DFT results

Cu (Fm-3m), Ti-F pair (Ti on Cu's site and F on Cu's site), 108-site supercell, 4.17 Å apart, on lattice sites 3.57 Å apart, sharing no host neighbours by DFT (r2SCAN) -> shortest fluorine-copper distance 2.19 angstrom, off-centre shift of fluorine relative to its lattice site 0.59 angstrom